triclinic La4Co3RuO12 in P-1 was studied in HSE06, where its calculated Eg equals 1.7 eV.
Within r²SCAN, CaYSi2 in Cmcm is found to have a mean atomic volume of 23 Å^3/atom.
CaYIn in P63/mmc was studied in r²SCAN, where its C11 equals 94.3 GPa, its C12 equals 37.0 GPa, its C13 equals 17.4 GPa, its C33 equals 80.8 GPa and its C44 equals 34.4 GPa.
Within r²SCAN, Mg4CuAu in I422 is found to have a bulk elastic modulus of 66 GPa.